Relaxed structures from a DFT study of a Si vacancy near the interface of Al2O3 on Si(001)

They can include metastable forms and reference structures, such as a clean host or a free molecule. Learned potentials proposed many of the starting structures, and made any amorphous part.

A periodic cell (Al54H4O93Si103, charge +3, net moment 1 μB), relaxed in r2SCAN:
254
Lattice="10.8885 0 0 0 10.8885 0 0.0498 0.3116 31.9149" pbc="T T T"
O 1.534 4.29 0.005
O 4.022 7.133 0.105
O 9.496 1.727 0.258
Si 7.939 2.126 0.374
Si 0.481 5.456 0.364
Si 5.096 5.942 0.507
Si 5.953 10.348 0.475
Si 7.753 8.758 0.628
Si 10.607 0.55 0.722
Si 2.605 3.179 0.689
Si 3.017 8.28 0.71
Si 6.864 6.925 1.805
Si 1.384 7.005 1.889
Si 9.481 9.73 1.878
Si 6.64 1.282 2.001
Si 1.324 1.7 1.978
Si 4.091 4.382 1.979
Si 4.269 9.678 2.032
Si 2.775 0.227 3.233
Si 5.424 2.909 3.235
Si 8.277 5.537 3.206
Si 10.866 8.352 3.198
Si 10.768 3.123 3.276
Si 2.703 5.662 3.345
Si 8.21 0.176 3.358
Si 5.577 8.263 3.373
Si 1.396 9.711 4.547
Si 4.091 1.563 4.639
Si 9.556 1.624 4.628
Si 6.867 4.233 4.568
Si 9.545 6.967 4.59
Si 1.34 4.295 4.676
Si 4.107 6.995 4.671
Si 6.873 9.676 4.708
Si 0.046 0.196 5.926
Si 5.467 0.186 5.997
Si 2.727 2.908 5.999
Si 8.177 2.913 6.012
Si 5.482 5.598 5.96
Si 0.017 5.665 6.022
Si 8.225 8.317 6.028
Si 2.739 8.378 5.979
Si 1.378 1.527 7.342
Si 4.118 4.259 7.329
Si 6.832 6.955 7.346
Si 9.597 9.723 7.323
Si 6.83 1.541 7.364
Si 9.544 4.28 7.358
Si 1.399 7.017 7.359
Si 4.098 9.714 7.35
Si 2.736 0.172 8.715
Si 8.22 0.173 8.697
Si 5.463 2.912 8.704
Si 10.901 2.89 8.703
Si 2.771 5.628 8.692
Si 8.192 5.622 8.728
Si 5.468 8.335 8.699
Si 0.047 8.379 8.709
Si 4.107 1.539 10.036
Si 1.395 4.258 10.029
Si 9.559 7.021 10.043
Si 6.858 9.692 10.042
Si 9.555 1.53 10.094
Si 6.834 4.253 10.072
Si 4.127 6.966 10.077
Si 1.386 9.708 10.101
Si 5.509 0.203 11.369
Si 2.734 2.875 11.395
Si 0.032 5.642 11.368
Si 2.753 8.32 11.432
Si 8.205 8.346 11.447
Si 0.017 0.164 11.485
Si 8.163 2.882 11.451
Si 5.522 5.632 11.457
Si 4.155 4.191 12.702
Si 9.532 4.315 12.705
Si 4.177 9.711 12.676
Si 1.397 1.539 12.807
Si 6.817 1.505 12.837
Si 1.37 6.953 12.778
Si 6.899 6.982 12.852
Si 9.514 9.705 12.856
Si 2.806 5.54 14.024
Si 10.833 2.959 14.063
Si 5.526 8.445 14.113
Si 2.847 11.01 14.075
Si 5.438 2.878 14.191
Si 8.264 5.586 14.241
Si 10.871 8.288 14.18
Si 8.14 0.165 14.283
Si 4.155 6.981 15.251
Si 1.443 4.188 15.364
Si 1.428 9.688 15.37
Si 9.492 1.669 15.513
Si 6.825 4.209 15.542
Si 4.098 1.479 15.571
Si 9.598 6.947 15.683
Si 6.77 9.697 15.717
Si 0.437 0.602 16.438
Si 2.144 2.278 16.588
Si 2.675 8.15 16.635
Si 5.679 5.92 16.664
Si 0.523 5.803 16.776
Si 7.982 8.11 17.049
Si 5.599 0.438 17.117
Si 7.956 2.736 17.057
O 1.575 7.022 17.14
O 6.853 6.921 17.274
O 6.972 1.391 17.508
H 4.881 5.384 17.781
O 3.622 8.72 17.791
H 0.102 0.317 17.859
O 2.186 2.349 18.241
O 0.448 5.026 18.205
O 8.539 8.764 18.402
O 8.31 3.359 18.472
O 5.211 0.361 18.739
Al 1.644 0.837 19.308
Al 1.074 3.614 19.277
O 1.526 10.016 19.255
Al 7.053 0.882 19.424
Al 3.777 8.258 19.456
O 8.813 0.614 19.606
O 2.521 4.66 19.587
O 5.481 7.621 19.574
O 0.384 2.028 19.748
O 5.456 4.699 19.803
O 7.954 5.622 19.842
Al 1.195 6.045 19.757
Al 6.292 6.158 20.021
O 2.287 7.465 19.98
Al 8.683 9.645 19.95
O 10.722 7.212 20.077
Al 7.653 3.782 20.151
O 6.609 2.293 20.314
Al 0.893 8.775 20.346
O 6.933 10.167 20.32
Al 4.481 11.069 20.438
O 2.94 1.03 20.5
Al 3.94 4.423 20.553
O 0.298 4.684 20.574
Al 9.849 1.584 20.669
Al 9.146 6.649 20.686
O 4.322 9.374 20.718
O 10.22 9.651 20.811
Al 6.072 8.696 20.977
O 8.117 8.124 21.081
O 9.093 3.133 21.159
O 4.181 3.032 21.597
O 6.145 6.629 21.769
O 5.262 0.72 21.943
Al 2.878 1.903 22.038
O 6.958 4.055 22.049
O 3.443 5.49 21.989
O 10.574 0.927 22.135
Al 5.884 2.489 22.059
Al 10.434 4.486 22.131
O 1.423 9.166 22.104
O 9.089 5.712 22.219
O 1.587 3.126 22.357
Al 10.706 10.005 22.538
Al 4.693 6.454 22.735
O 6.277 9.126 22.746
O 7.399 1.668 22.918
Al 8.232 8.437 22.895
Al 6.723 10.922 22.939
Al 8.36 3.117 22.968
Al 2.199 4.667 22.962
O 0.744 5.624 23.035
Al 7.254 5.571 23.09
O 10.023 8.277 23.167
O 2.17 0.903 23.276
O 4.026 7.937 23.272
O 8.41 10.204 23.301
Al 0.504 1.921 23.433
O 10.112 3.234 23.425
Al 2.46 8.717 23.41
O 5.269 2.711 23.938
O 5.52 5.553 23.969
Al 0.044 6.988 23.953
O 7.688 7.133 23.97
O 7.978 4.342 24.311
Al 5.008 9.162 24.276
O 10.911 10.631 24.31
O 2.979 4.166 24.454
O 5.769 10.803 24.51
O 1.502 7.801 24.604
Al 4.766 4.195 24.678
O 3.215 9.757 24.673
Al 9.253 10.391 24.86
Al 2.055 0.363 24.999
Al 5.026 1.38 25.031
O 0.998 2.048 25.241
O 10.297 6.154 25.373
O 3.394 1.515 25.613
Al 8.899 5.071 25.581
Al 7.434 7.658 25.654
O 5.748 8.281 25.662
O 8.634 8.98 25.748
Al 2.327 3.073 25.795
O 8.632 0.542 26.183
Al 2.012 8.395 26.229
O 5.852 1.957 26.505
O 4.54 4.337 26.456
O 7.772 6.093 26.48
O 1.506 10.17 26.478
O 1.852 4.843 26.688
O 9.899 4.248 26.824
O 3.494 7.413 26.752
Al 0.278 5.739 26.948
Al 3.449 5.683 27.029
Al 7.349 1.305 27.066
O 0.806 7.5 27.265
Al 5.224 8.097 27.424
Al 8.273 9.722 27.381
O 2.802 2.817 27.649
Al 4.742 2.835 27.612
O 7.275 8.279 27.724
Al 0.438 10.817 27.704
Al 9.666 2.936 27.905
O 7.959 2.623 28.026
O 9.976 9.703 28.029
O 10.696 1.526 28.185
Al 7.631 6.575 28.206
O 7.077 10.877 28.192
O 5.691 6.525 28.278
O 4.69 9.391 28.401
Al 10.649 8.105 28.581
Al 1.933 4.198 28.663
O 9.423 6.876 28.69
O 4.479 1.32 28.755
O 0.49 5.205 28.756
O 3.34 5.27 28.809
Al 2.762 1.505 28.894
O 5.583 3.757 28.894
O 1.746 10.958 29.005
Al 5.487 10.726 29.088
O 7.962 5.138 29.305
Al 7.257 3.556 29.368
Al 5.005 5.372 29.395
Al 9.786 5.31 29.65
O 9.879 3.38 29.66
O 1.733 2.725 29.796
Al 0.114 2.041 29.941
O 0.509 8.56 30.039
Al 1.297 9.989 30.444
O 5.698 10.877 30.833
O 7.332 2.861 30.946
O 0.257 0.566 31.037
O 5.49 5.533 31.033
H 8.224 8.74 31.149
O 10.164 5.765 31.34
H 3.441 2.823 31.537
O 2.516 9.693 31.591

A periodic cell (Al54H4O93Si103, charge +4), relaxed in r2SCAN:
254
Lattice="10.8885 0 0 0 10.8885 0 0.0498 0.3116 31.9149" pbc="T T T"
O 4.028 7.141 0.105
O 9.496 1.729 0.262
Si 0.504 5.486 0.335
Si 7.941 2.135 0.376
Si 5.1 5.948 0.503
Si 5.956 10.35 0.471
Si 7.755 8.758 0.621
Si 10.609 0.552 0.714
Si 2.608 3.189 0.679
Si 3.022 8.291 0.701
Si 6.872 6.922 1.798
Si 1.391 7.016 1.881
Si 9.482 9.732 1.871
Si 6.64 1.282 1.997
Si 1.32 1.712 1.967
Si 4.093 4.387 1.974
Si 4.272 9.684 2.026
Si 2.772 0.234 3.221
Si 5.423 2.908 3.228
Si 8.289 5.524 3.198
Si 10.866 8.354 3.189
Si 10.758 3.125 3.278
Si 2.702 5.665 3.337
Si 8.208 0.174 3.352
Si 5.579 8.261 3.364
Si 1.395 9.713 4.536
Si 4.089 1.564 4.631
Si 9.55 1.62 4.625
Si 6.867 4.23 4.56
Si 9.548 6.966 4.581
Si 1.338 4.301 4.669
Si 4.106 6.995 4.663
Si 6.872 9.674 4.701
Si 0.044 0.194 5.918
Si 5.482 5.595 5.949
Si 5.464 0.184 5.987
Si 2.723 2.909 5.989
Si 8.173 2.911 6.007
Si 0.014 5.666 6.018
Si 8.225 8.314 6.018
Si 2.738 8.379 5.969
Si 1.376 1.526 7.33
Si 4.116 4.258 7.318
Si 1.398 7.018 7.348
Si 6.83 6.952 7.334
Si 4.096 9.713 7.342
Si 9.595 9.72 7.312
Si 6.826 1.538 7.353
Si 9.541 4.278 7.35
Si 2.731 0.172 8.708
Si 8.217 0.17 8.688
Si 5.459 2.909 8.697
Si 10.898 2.887 8.697
Si 2.768 5.626 8.684
Si 8.186 5.621 8.723
Si 5.467 8.331 8.69
Si 0.043 8.377 8.704
Si 4.104 1.537 10.025
Si 1.393 4.255 10.017
Si 9.555 7.016 10.033
Si 6.856 9.689 10.029
Si 9.551 1.527 10.082
Si 6.83 4.248 10.062
Si 4.125 6.963 10.065
Si 1.383 9.705 10.091
Si 5.506 0.198 11.364
Si 2.73 2.874 11.394
Si 8.16 2.879 11.449
Si 0.028 5.636 11.364
Si 2.751 8.317 11.428
Si 8.201 8.344 11.445
Si 10.899 0.16 11.481
Si 5.513 5.626 11.457
Si 4.151 4.184 12.702
Si 9.53 4.31 12.698
Si 4.175 9.707 12.667
Si 1.391 1.535 12.796
Si 6.811 1.502 12.825
Si 1.367 6.948 12.765
Si 6.894 6.974 12.84
Si 9.508 9.705 12.848
Si 2.795 5.536 14.035
Si 10.826 2.952 14.07
Si 5.521 8.442 14.12
Si 2.844 11.007 14.074
Si 5.435 2.872 14.201
Si 8.259 5.579 14.242
Si 10.869 8.281 14.178
Si 8.131 0.162 14.286
Si 4.16 6.967 15.246
Si 1.441 4.171 15.365
Si 1.422 9.685 15.357
Si 9.483 1.659 15.511
Si 6.827 4.201 15.539
Si 4.091 1.471 15.568
Si 9.595 6.941 15.668
Si 6.763 9.699 15.714
Si 0.42 0.582 16.451
Si 2.136 2.259 16.608
Si 2.675 8.151 16.639
Si 5.675 5.91 16.676
Si 0.521 5.796 16.787
Si 5.587 0.439 17.142
Si 7.951 2.726 17.078
O 1.572 7.02 17.11
Si 7.981 8.105 17.054
O 6.853 6.917 17.251
O 6.958 1.391 17.512
H 4.89 5.367 17.797
O 3.626 8.715 17.788
H 0.065 0.271 17.858
O 0.446 5.021 18.206
O 2.206 2.334 18.251
O 8.544 8.759 18.394
O 8.317 3.359 18.48
O 5.194 0.359 18.754
O 1.523 10.01 19.239
Al 1.636 0.829 19.327
Al 1.064 3.613 19.289
Al 7.042 0.868 19.456
Al 3.785 8.243 19.457
O 8.802 0.604 19.607
O 2.51 4.654 19.597
O 5.49 7.613 19.558
O 0.362 2.026 19.704
O 5.433 4.701 19.805
Al 1.196 6.037 19.793
O 7.949 5.614 19.853
Al 6.285 6.147 20.036
O 2.287 7.46 19.97
Al 8.678 9.629 19.956
O 10.725 7.201 20.088
Al 7.663 3.778 20.174
O 6.606 2.298 20.316
Al 0.894 8.772 20.346
O 6.93 10.143 20.315
O 2.916 1.017 20.528
Al 4.455 11.056 20.461
Al 3.928 4.417 20.569
O 0.282 4.674 20.58
Al 9.845 1.582 20.657
Al 9.154 6.625 20.707
O 4.319 9.357 20.72
O 10.219 9.637 20.798
Al 6.071 8.672 20.989
O 8.123 8.108 21.086
O 9.097 3.123 21.171
O 4.165 3.02 21.605
O 6.129 6.645 21.769
O 5.27 0.712 21.936
O 3.434 5.487 21.997
O 10.613 0.917 22.083
Al 2.843 1.913 22.057
Al 5.876 2.489 22.067
O 6.956 4.057 22.051
O 1.423 9.177 22.101
Al 10.453 4.442 22.158
O 9.099 5.686 22.235
O 1.556 3.127 22.37
Al 10.695 10.009 22.524
Al 4.683 6.456 22.744
O 6.275 9.122 22.75
O 7.394 1.665 22.916
Al 8.237 8.435 22.899
Al 6.72 10.917 22.932
Al 8.354 3.11 22.986
Al 2.195 4.656 22.979
O 0.742 5.615 23.048
Al 7.257 5.567 23.105
O 10.03 8.288 23.172
O 2.181 0.9 23.305
O 4.021 7.942 23.275
O 8.407 10.207 23.273
Al 2.464 8.739 23.413
Al 0.467 1.833 23.491
O 10.101 3.182 23.453
O 5.283 2.72 23.936
O 5.523 5.556 23.968
Al 0.048 6.991 23.957
O 7.694 7.132 23.972
O 7.977 4.34 24.321
Al 5.016 9.163 24.279
O 10.854 10.73 24.273
O 2.989 4.161 24.459
O 5.784 10.806 24.511
O 1.499 7.824 24.601
Al 4.774 4.199 24.685
O 3.239 9.767 24.679
Al 9.22 10.423 24.845
Al 2.134 0.391 25.037
Al 5.068 1.393 25.038
O 1.031 2.034 25.283
O 10.3 6.162 25.377
O 3.442 1.538 25.639
Al 8.903 5.075 25.586
Al 7.44 7.665 25.658
O 5.752 8.28 25.66
O 8.629 9 25.73
Al 2.339 3.092 25.815
O 8.629 0.558 26.186
Al 2.016 8.4 26.23
O 5.878 1.98 26.511
O 4.542 4.345 26.46
O 7.775 6.097 26.48
O 1.509 10.181 26.457
O 1.857 4.852 26.688
O 3.497 7.421 26.75
O 9.904 4.258 26.831
Al 0.282 5.747 26.953
Al 3.451 5.693 27.033
Al 7.362 1.319 27.089
O 0.813 7.509 27.265
Al 5.226 8.102 27.421
Al 8.279 9.733 27.373
Al 4.748 2.841 27.613
O 2.808 2.83 27.662
O 7.288 8.286 27.713
Al 0.441 10.835 27.685
Al 9.673 2.95 27.916
O 7.97 2.633 28.047
O 9.985 9.713 28.016
O 10.698 1.538 28.188
Al 7.637 6.584 28.206
O 7.086 10.882 28.2
O 5.698 6.536 28.281
O 4.694 9.397 28.398
Al 10.653 8.116 28.577
Al 1.941 4.207 28.675
O 9.431 6.883 28.683
O 4.487 1.324 28.752
O 0.498 5.213 28.761
O 3.343 5.284 28.814
Al 2.77 1.511 28.898
O 5.585 3.767 28.896
O 1.749 10.965 28.992
Al 5.493 10.73 29.086
O 7.968 5.152 29.311
Al 7.258 3.572 29.377
Al 5.009 5.383 29.394
Al 9.791 5.321 29.648
O 9.891 3.392 29.671
O 1.742 2.729 29.807
Al 0.121 2.048 29.94
O 0.509 8.564 30.041
Al 1.301 9.995 30.431
O 5.699 10.882 30.832
O 0.26 0.57 31.033
O 7.33 2.883 30.958
O 5.493 5.536 31.033
H 8.227 8.739 31.143
O 10.17 5.785 31.337
H 3.451 2.823 31.54
O 2.519 9.703 31.584
O 1.6 4.622 31.907

A periodic cell (Al54H4O93Si103), relaxed in r2SCAN:
254
Lattice="10.8885 0 0 0 10.8885 0 0.0498 0.3116 31.9149" pbc="T T T"
O 1.601 4.185 0.004
O 4.006 7.097 0.058
O 9.708 1.841 0.173
Si 5.116 5.962 0.511
Si 5.986 10.407 0.48
Si 8.203 2.55 0.554
Si 2.74 3.13 0.623
Si 7.756 8.788 0.624
Si 2.988 8.215 0.706
Si 10.67 0.539 0.756
Si 0.329 4.939 0.788
Si 1.349 6.887 1.813
Si 6.832 6.978 1.808
Si 6.773 1.315 1.91
Si 1.537 1.578 1.903
Si 9.503 9.729 1.881
Si 4.156 4.363 1.972
Si 4.292 9.647 1.981
Si 0.155 3.23 2.912
Si 8.229 5.406 2.915
Si 2.858 0.153 3.216
Si 5.505 2.874 3.196
Si 0.02 8.295 3.151
Si 8.259 0.213 3.34
Si 2.777 5.706 3.307
Si 5.604 8.312 3.342
Si 9.673 1.771 4.409
Si 9.509 6.861 4.419
Si 6.885 4.288 4.495
Si 1.409 9.692 4.505
Si 4.153 1.54 4.593
Si 1.433 4.291 4.587
Si 4.158 7.03 4.648
Si 6.925 9.696 4.681
Si 0.076 0.275 5.797
Si 2.779 2.903 5.933
Si 8.251 2.958 5.88
Si 0.034 5.642 5.894
Si 5.516 5.609 5.916
Si 8.278 8.269 5.924
Si 2.761 8.385 5.945
Si 5.519 0.189 5.97
Si 9.633 9.742 7.198
Si 1.417 1.534 7.28
Si 6.909 1.571 7.278
Si 4.152 4.266 7.277
Si 9.589 4.286 7.29
Si 1.407 6.999 7.279
Si 6.873 6.962 7.298
Si 4.133 9.718 7.315
Si 8.264 0.171 8.616
Si 0.05 2.897 8.645
Si 5.519 2.924 8.636
Si 2.788 5.626 8.633
Si 0.076 8.4 8.619
Si 2.769 0.181 8.666
Si 8.237 5.627 8.671
Si 5.506 8.337 8.654
Si 9.592 1.528 10.038
Si 4.152 1.552 9.983
Si 1.423 4.263 9.991
Si 6.875 4.264 10.028
Si 4.152 6.967 10.028
Si 9.595 7.042 9.987
Si 1.415 9.709 10.048
Si 6.894 9.706 9.992
Si 5.543 0.211 11.323
Si 2.773 2.883 11.348
Si 0.063 5.659 11.321
Si 0.049 0.168 11.438
Si 8.197 2.881 11.4
Si 5.553 5.637 11.407
Si 2.779 8.323 11.384
Si 8.234 8.355 11.399
Si 4.205 9.717 12.64
Si 4.183 4.205 12.672
Si 9.562 4.324 12.669
Si 1.428 1.547 12.774
Si 6.848 1.511 12.808
Si 1.4 6.96 12.753
Si 6.925 6.993 12.82
Si 9.543 9.708 12.825
Si 10.863 2.97 14.027
Si 2.838 5.545 13.989
Si 2.876 11.017 14.038
Si 10.896 8.298 14.147
Si 5.547 8.444 14.077
Si 5.468 2.885 14.151
Si 8.29 5.594 14.203
Si 8.166 0.172 14.252
Si 4.17 6.994 15.246
Si 1.458 4.212 15.349
Si 1.462 9.691 15.351
Si 9.515 1.683 15.501
Si 6.849 4.215 15.527
Si 4.116 1.495 15.551
Si 9.614 6.961 15.671
Si 6.786 9.701 15.701
Si 0.477 0.623 16.392
Si 2.168 2.303 16.561
Si 5.704 5.923 16.638
Si 2.69 8.151 16.612
Si 0.532 5.817 16.751
Si 7.969 2.739 17.043
Si 7.989 8.118 17.024
Si 5.604 0.443 17.087
O 1.587 7.029 17.151
O 6.861 6.929 17.287
O 6.979 1.392 17.512
H 0.17 0.34 17.826
H 4.912 5.378 17.759
O 3.602 8.72 17.808
O 2.173 2.364 18.23
O 0.442 5.05 18.202
O 8.526 8.759 18.404
O 8.301 3.345 18.483
O 5.205 0.378 18.731
Al 1.609 0.848 19.278
Al 1.05 3.624 19.252
O 1.485 10.024 19.298
Al 7.03 0.883 19.409
Al 3.737 8.256 19.464
O 8.79 0.604 19.616
O 2.489 4.662 19.62
O 5.438 7.602 19.629
O 0.35 2.044 19.717
O 5.409 4.69 19.84
Al 1.155 6.045 19.758
O 7.92 5.602 19.88
Al 8.653 9.63 19.948
O 2.25 7.467 20.01
Al 6.258 6.14 20.067
O 10.688 7.205 20.11
Al 7.644 3.764 20.155
O 6.59 2.287 20.329
O 6.912 10.161 20.325
Al 4.445 0.204 20.42
Al 0.859 8.773 20.375
O 2.896 1.046 20.503
Al 3.898 4.418 20.591
O 0.252 4.68 20.574
Al 9.834 1.585 20.655
Al 9.12 6.624 20.722
O 4.287 9.397 20.706
O 10.171 9.62 20.836
Al 6.029 8.715 20.982
O 8.075 8.098 21.108
O 9.072 3.12 21.183
O 4.135 3.02 21.637
O 6.115 6.585 21.822
O 5.235 0.715 21.937
O 3.407 5.479 22.031
O 10.589 0.916 22.091
Al 2.806 1.9 22.055
Al 5.851 2.484 22.079
O 6.93 4.037 22.084
O 1.38 9.176 22.143
Al 10.427 4.433 22.151
O 9.074 5.683 22.255
O 1.519 3.118 22.379
Al 10.649 10.008 22.548
Al 4.657 6.443 22.782
O 6.219 9.118 22.757
O 7.365 1.655 22.938
Al 8.196 8.42 22.919
Al 6.673 10.915 22.94
Al 8.325 3.105 22.997
Al 2.164 4.64 22.998
O 0.712 5.603 23.07
Al 7.218 5.556 23.129
O 9.988 8.276 23.21
O 2.159 0.904 23.337
O 3.979 7.932 23.302
O 8.354 10.193 23.296
Al 0.436 1.826 23.513
O 10.072 3.176 23.464
Al 2.422 8.736 23.451
O 5.255 2.705 23.979
O 5.478 5.541 24.023
Al 10.896 6.97 23.988
O 7.651 7.126 24.006
O 7.952 4.332 24.344
Al 4.976 9.158 24.304
O 10.791 10.748 24.285
O 2.952 4.129 24.472
O 5.737 10.804 24.527
O 1.455 7.82 24.636
Al 4.723 4.178 24.729
O 3.205 9.773 24.703
Al 9.161 10.439 24.871
Al 2.105 0.405 25.084
Al 5.033 1.389 25.091
O 1.007 2.036 25.309
O 10.266 6.136 25.408
Al 8.879 5.043 25.623
O 3.409 1.545 25.713
Al 7.403 7.649 25.703
O 5.706 8.262 25.683
O 8.564 9.015 25.752
Al 2.288 3.122 25.886
O 8.585 0.588 26.198
Al 1.945 8.379 26.281
O 4.467 4.306 26.507
O 7.765 6.08 26.519
O 1.439 10.171 26.481
O 5.842 1.974 26.563
O 1.816 4.869 26.653
O 9.882 4.209 26.849
O 3.436 7.398 26.796
Al 0.252 5.699 27.002
Al 7.334 1.325 27.142
Al 3.38 5.663 27.101
O 0.743 7.481 27.292
Al 5.172 8.066 27.445
Al 8.23 9.712 27.412
Al 4.691 2.812 27.681
O 7.259 8.247 27.73
O 2.714 2.848 27.76
Al 0.397 10.816 27.767
Al 9.648 2.93 27.983
O 9.931 9.681 28.033
O 7.935 2.617 28.126
O 7.036 10.857 28.206
O 10.626 1.494 28.309
O 5.647 6.497 28.279
Al 7.621 6.55 28.259
O 4.669 9.379 28.405
Al 10.605 8.093 28.622
O 4.404 1.298 28.77
O 0.468 5.203 28.81
O 9.392 6.869 28.806
Al 1.889 4.176 28.904
O 3.304 5.25 28.879
Al 2.682 1.494 28.972
O 5.563 3.726 28.957
O 1.743 10.903 29.004
Al 5.441 10.718 29.118
O 7.933 5.142 29.351
Al 4.992 5.357 29.436
Al 7.244 3.557 29.495
O 9.848 3.417 29.686
Al 9.775 5.304 29.818
O 1.641 2.658 29.916
O 0.498 8.55 30.041
Al 10.857 2.05 30.15
Al 1.297 9.958 30.471
O 5.7 10.914 30.829
O 5.541 5.55 31.036
O 0.247 0.477 31.061
O 7.459 2.999 31.101
H 8.229 8.762 31.143
H 3.627 2.899 31.428
O 10.139 5.453 31.556
O 2.544 9.655 31.572
